Simulation summary

Formula  Space group  Case  Method  Remark  Energy of formation [eV]
MoWS2Te2  P3m1, No. 156  point defect V(S)[0] (next to 3 W), vs. pure elements, 24 atoms/cell  LDA  doubtful: it includes the strain energy of another functional's geometry  3.96
Ti3ZrN4  Pm-3m, No. 221  point defect Zr(Ti)[0], vs. pure elements, 32 atoms/cell  LAK  doubtful: it includes the strain energy of another functional's geometry  0.31